Calculated properties

Crystal & Symmetry & Method & Mean atomic volume [Å3/atom] \\
\hline
SrGeN2O8 & C2/m & DFT (PBEsol) & 10.8 \\